Simulation summary

Q: What does DFT (r2SCAN) give for Cu2Te2O5Br2 (P-4)?
A: The rms displacement along one axis at 0 K (Cu) is 0.045 Å, the rms displacement along one axis at 0 K (Te) is 0.037 Å, the rms displacement along one axis at 0 K (Br) is 0.055 Å and the rms displacement along one axis at 0 K (O) is 0.062 Å.

Q: What does r2SCAN+rVV10 give for BaIn2Te2Se2 (#66)?
A: The rms displacement along one axis at 0 K (Ba) is 0.044 Å, the rms displacement along one axis at 0 K (In) is 0.044 Å, the rms displacement along one axis at 0 K (Te) is 0.043 Å and the rms displacement along one axis at 0 K (Se) is 0.048 Å.